Crystal & Symmetry & Theory & Remark & Energy of mixing from GaB2NAs2 and GaAl2NAs2 in the P3m1 structure [meV/atom] \\
\hline
GaAlBNAs2 & Cm & PBEsol & doubtful: the cell and its end members may not have kept one structure & 81.23 \\